| Formula | Space group | Functional | Result |
|---|---|---|---|
| Cu6Zn6Sn | Immm | r²SCAN | Cu 3d contribution to N(EF) in states per eV per Cu atom 0.055; Zn 3d contribution to N(EF) in states per eV per Zn atom 0.005; Sn 5s contribution to N(EF) in states per eV per Sn atom 0.12; Sn 5p contribution to N(EF) in states per eV per Sn atom 0.28 |
| C13H8O3S | C2/c | r2SCAN+rVV10 | average C Bader charge 0.03 e; average H Bader charge 0.10 e; average O Bader charge -1.29 e; average S Bader charge 2.66 e |
| SrAu9Al2 | I4_1/amd | r²SCAN | electric field gradient Vzz at Sr -0.50 ×10²¹ V/m²; Sr-site field-gradient asymmetry parameter 0.00; abs(CQ) for Sr 3.67 MHz; highest Sr NQR frequency 0.612 MHz; electric field gradient Vzz at Al 1.35 ×10²¹ V/m²; Al-site field-gradient asymmetry parameter 0.27 |
| KNaPrTaO5 | P4/nmm | r²SCAN | CBM effective mass 0.91 m_0 |
| IrPt2Ge4 | C2/m | r²SCAN | C44 67.9 GPa; C55 91.0 GPa; C66 86.3 GPa; C15 -25.6 GPa; C25 6.9 GPa; C35 3.1 GPa |
| Sc2FeGeC | P4/mmm | r²SCAN | Sc 3d contribution to N(EF) in states per eV per Sc atom 0.34; Fe 3d contribution to N(EF) in states per eV per Fe atom 0.38; Ge 4s contribution to N(EF) in states per eV per Ge atom 0.017; Ge 4p contribution to N(EF) in states per eV per Ge atom 0.21; C 2p contribution to N(EF) in states per eV per C atom 0.090 |
| Ti5TaNb2 | Cm | r²SCAN | Ti 3d orbital occupancy per atom 2.9; Ti 3d-band center vs. EF (occupied states) -1.30 eV; Ta 5d orbital occupancy per atom 4.2; Ta 5d-band center vs. EF (occupied states) -1.67 eV; Nb 4d orbital occupancy per atom 4.5; Nb 4d-band center vs. EF (occupied states) -1.66 eV |
| Sr2AgZn4Ga3 | P-4m2 | r²SCAN | σ_abs/V for a small spherical nanoparticle in water at λ = 400–700 nm 20 μm²/μm³; σ_abs/V for a small spherical nanoparticle in water at λ = 700–1350 nm 5.3 μm²/μm³ |